DFT results

- Sn5Si4Ge (space group Cm): AM05 density of states within about 0.4 eV of the Fermi energy 0.086 states/eV per atom
- cubic Ca$_{2}$AuGa (space group Fm-3m, cubic), (110) facet, film 10.2 angstroms in thickness: DFT (LDA) work function Φ 3.36 eV
- triclinic H$_{2}$CuFe$_{2}$As$_{2}$O$_{10}$ (space group P-1, triclinic), P$_{\mathrm{As}}$, 1 in every 4 substituted: DFT (r2SCAN) (remark: not the ground state) net spin magnetization integrated over the cell 22 μB, largest local magnetic moment (spin contribution) 4.044 μB
- Zr6Mn7 (space group R-3m): MACE-MPA-0 (machine-learned potential) lowest optical phonon frequency at Γ (imaginary shown as negative) 54.71 cm^-1
- orthorhombic B$_{4}$PAs$_{2}$Sb (space group Pmm2, orthorhombic), P$_{\mathrm{i}}^{0}$, periodic cell with 64 atoms: MGGAC calculated max. energy gap near E$_{F}$ 1.023 eV, calculated energy of the lowest unoccupied state relative to the highest occupied state 0.031 eV
- EuPd3, (111) film, about 7 Å thick, with Y for the outermost Eu: HSE03 calculated band gap 0.00 eV
- GeO, Al$_{\mathrm{Ge}}$ in a sheet, with 6.25% aluminum: hybrid DFT (HSE06) (remark: doubtful) ionisation energy 4.72 eV
- TiIr3 (space group P63/mmc), (10-11) surface, 9.6 Å film: DFT-PBEsol γ$_{surf}$ 3.20 J/m²